Simulation summary

Q: What does r2SCAN+rVV10 give for Pm-3m LaPb3(110) on Pnma Ca3AsN(100) (remark: this method failed a lab check: work of separation)?
A: The ideal work of separation (W_sep) is 1.36 J m-2.